{"compound": "NbCr2/4H-SiC (0001) contact", "method": "r²SCAN with HSE06 band edges", "remark": "this method failed its lab check", "electron barrier [eV]": 1.42, "hole barrier [eV]": 1.71}
{"compound": "Y3Au2/c-BN (110) contact", "method": "r²SCAN with HSE06 band edges", "remark": "this method failed its lab check", "electron barrier [eV]": 2.64, "hole barrier [eV]": 3.14}
{"compound": "TiNi3/Ga2AsSb (001) contact", "method": "r²SCAN with HSE06 band edges", "remark": "this method failed its lab check", "electron barrier [eV]": 0.10, "hole barrier [eV]": 0.31}
{"compound": "Pt3Ga/AlGaN2 (000-1) contact", "method": "r²SCAN with HSE06 band edges", "remark": "this method failed its lab check", "electron barrier [eV]": 2.49, "hole barrier [eV]": 1.69}
{"compound": "C2/m CuAl(001) on R-3m CuGaO2(01-12)", "method": "r²SCAN+rVV10 with HSE06 band edges", "remark": "this method failed a lab check: a barrier's change between two metals on one substrate", "electron barrier [eV]": 0.58, "hole barrier [eV]": 1.86}
{"compound": "YIr2/N-terminated diamond (110) contact", "method": "r²SCAN with HSE06 band edges", "remark": "this method failed its lab check", "electron barrier [eV]": 2.94, "hole barrier [eV]": 2.36}
{"compound": "CoAl/AlGaN2 (10-10) contact", "method": "r²SCAN with HSE06 band edges", "remark": "this method failed its lab check", "electron barrier [eV]": 1.28, "hole barrier [eV]": 2.90}
{"compound": "Fe3Ge on CdSe(000-1)", "method": "r²SCAN with HSE06 band edges", "remark": "this method failed its lab check", "electron barrier [eV]": 0.44, "hole barrier [eV]": 0.97}
{"compound": "TiN/In0.5Ga0.5As interface with TiN(001) ∥ In0.5Ga0.5As(001)", "method": "HSE06", "remark": "an idealized interface; the same calculation in r2SCAN failed its lab check on Si and Ge", "electron barrier [eV]": -0.26, "hole barrier [eV]": 0.89}
{"compound": "cubic YZn (111)/trigonal Mg4Ta2O9 (0001) contact", "method": "r²SCAN+rVV10 with HSE06 band edges", "remark": "this method failed a lab check: a barrier's change between two metals on one substrate", "electron barrier [eV]": 0.75, "hole barrier [eV]": 5.13}
{"compound": "B27-TiB (001)/hexagonal SrCuAs (10-10) contact", "method": "r²SCAN+rVV10 with HSE06 band edges", "remark": "this method failed a lab check: a barrier's change between two metals on one substrate", "electron barrier [eV]": 0.46, "hole barrier [eV]": 0.07}
{"compound": "a-Ca0.6Er0.4O1.03N0.11 gate dielectric on 4H-SiC", "method": "r²SCAN with hybrid band edges", "remark": "a learned potential made the glass; this method failed a lab check: barrier for electrons; 4f levels left out", "electron barrier [eV]": -0.576}